Formula; Space group; Case; Theory; Remark; Result
hexagonal Si2Ta; P6_222, hexagonal; Ge dopant on a Ta site; RPBE; not checked against measurements; "formation energy relative to the most stable Ge site in the extreme Ta-rich limit, where a native defect has zero formation energy 5.90 eV; formation energy relative to the most stable Ge site in the extreme Si-rich limit, where a native defect has zero formation energy 0.27 eV; defect formation energy relative to the lowest-energy Ge site, with chemical potentials halfway between their extremes 3.08 eV"
non-crystalline SiO2 with 4.1 surface OH groups per square nanometer; -; "MoCl5 adsorbed on a full inhibitor layer of ethanol (bound by EtOH + OH* → C2H5O* + H2O; 3.4 per nm²), lateral cell area: 1.45 nm²"; transition-state theory on optB88-vdW//r2SCAN+rVV10; "not checked against measurements; one patch of a glass that a learned potential made; the slab has a lower form; with estimated vibrations"; "k_B T² d ln k_des/dT for molecular desorption at 400 °C 0.71 eV; log10 of the first-order rate constant for molecular desorption in s⁻¹ at 250 °C 9.7; log10 of the first-order rate constant for molecular desorption in s⁻¹ at 400 °C 11.2; log10 of the first-order rate constant for molecular desorption in s⁻¹ at 550 °C 12.2"